Calculated properties

MoNbS3Se, isolated sheet by LDA (remark: doubtful) → work function φ 6.3 eV
ordered Hf0.5Zr0.5SnSe4, isolated sheet by PBE (remark: doubtful) → work function φ 5.8 eV
Nb5S8, sheet, +0.8% biaxial strain in its plane by PBE → work function φ 6.0 eV
NiPS3, sheet by PBE (remark: not the ground state) → work function φ 5.3 eV
Sc3GaSeTe5, isolated sheet by LDA → work function φ 5.1 eV
ReMo2S3Se3, isolated sheet by PW91 (remark: doubtful) → work function φ 4.1 eV
ordered CdS0.5Se0.25Te0.25, isolated sheet by PBE (remark: doubtful) → work function φ 4.6 eV
GeVS2Se2, isolated sheet by PBEsol → work function φ 5.5 eV
WTaSe4, isolated sheet by r²SCAN+rVV10 → work function φ 5.5 eV
NbWTe4, isolated sheet by r2SCAN → work function φ 5.1 eV
SnZrSe4, isolated sheet, uniaxial ΔL/L_0 = +1.2% along the in-plane direction orthogonal to a shortest lattice vector by PBE → work function φ 5.9 eV
Hf3TaS3Se5, sheet by LDA → work function φ 5.3 eV
PtTaS4, isolated sheet by PBE → work function φ 5.2 eV
TiSeTe, isolated sheet by PBEsol (remark: doubtful) → work function φ 4.9 eV
tantalum ditelluride (TaTe2), isolated sheet by PBEsol → work function φ 5.0 eV
HfWS3Se, isolated sheet, fixed WMoS3Se cell by PBE (remark: doubtful) → work function φ 5.8 eV